Simulation summary

[BLYP] AgInHfS3 (Cmcm), (110) surface plane, 7.0 Å thick layer: electron affinity (EA) = 3.82 eV
[HLE16] In2SbBi (I-42d), (110) surface, 7.0 Å film: electron affinity (EA) = 4.55 eV
[r²SCAN+D3(BJ)-ATM] Li4IrO4 (I4/m), (101) surface plane, 9.8 Å thick layer (remark: not the ground state): electron affinity (EA) = 3.32 eV
[revTPSS] TiSnS4 (Imma), (110) surface, 7.5 Å film: electron affinity (EA) = 5.47 eV
[HSE06] Lu2TlF7 (Cmmm), (100) surface plane, 13.7 Å thick layer: electron affinity (EA) = 2.09 eV
[PBEsol+D3(BJ)] Si2Te2I (P-1), two-dimensional crystal, 2L: electron affinity (EA) = 3.11 eV
[HISS] Cs2SrZn2S4 (C2/m), (010) surface, 8.1 Å film: electron affinity (EA) = 2.20 eV
[r2SCAN] CdNiF4 (Cmmm), (010) surface, 10.4 Å film: electron affinity (EA) = 4.89 eV